DFT results

Rb2GeH2 (P-1); r²SCAN; resistivity times mean free path 70.3 10⁻¹⁶ Ω m²; resistivity times mean free path, along the best axis 38.1 10⁻¹⁶ Ω m²; resistivity times mean free path, along the worst axis 188.0 10⁻¹⁶ Ω m²; spin polarisation of the current, negative for the minority spin 15 %
RbKHfTaON3 (Pbca); HSE; calculated least direct gap 3.25 eV
Cu3Ge (P63/mmc), spin-orbit: if heavy; phonons alone in r2SCAN, at 300 K; phonon-limited resistivity at 300 K 7.64 μΩ cm; mean free path of electrons at 300 K in r2SCAN, with any correction for spin-orbit coupling 13.0 nm
Mn3Co3Ge2As (P-62m); r²SCAN; net moment 1.33 μB/atom